First-principles data

- otherwise clean mixed-dimer InP(001)-(2×4) surface, reaction C2H5* + H* → C2H6(g) (recombinative desorption) at the two atoms of one dimer (In-C2H5 and P-H), 2.77 nm² supercell: r2SCAN+rVV10 (remark: not checked against measurements; the surface rearranged as it relaxed) reaction energy to the separated products -0.12 eV, ΔE_rxn (adsorbed products, before desorption) -0.31 eV, desorption energy of the gaseous product 0.19 eV
- gas-phase reaction between Al(CH3)2Cl and SiF2 yielding the insertion product Al(SiClF2)(CH3)2: r2SCAN-D4//ωB97X-D3(BJ) reaction enthalpy ΔH_r (298 K) -82.7 kJ mol⁻¹
- an interstitial O2 molecule in amorphous In-Zn oxide (In:Zn = 1:2), at a site beside a void where it rests at charge 0 as a triplet O2 molecule, with O bonded to In at 2.52 Å, In at 2.55 Å, and O bonded to Zn at 2.49 Å: r2SCAN meta-GGA (remark: a learned potential made the glass; not checked against measurements, and a related check on crystals missed; one site in one model; includes a lasting rearrangement of the glass) (0/2-) thermodynamic transition level below the conduction band edge 0.45 eV, (-/2-) thermodynamic transition level below the conduction band edge 0.43 eV
- low-density amorphous InGaZnO4 (5.53 g/cm³), O atom (bonded to 2 Ga and 1 Zn; 2.95 Å from the defect) at an O vacancy (charge +2; the missing O was bonded to 3 In and 1 Ga; nearest metals Ga at 2.1 Å, In at 2.4 Å, In at 2.4 Å, In at 2.6 Å and In at 3.1 Å): r2SCAN meta-GGA (remark: not checked against measurements; a learned potential made the glass; without the cell's charged background, about 0.2 eV higher per unit of positive charge; with the core hole its sign may differ) initial-state ΔBE(O 1s) vs. the O mean in the defect-free film 0.54 eV, O 1s binding energy shift without final-state effects, relative to the same atom in the absence of the defect 0.37 eV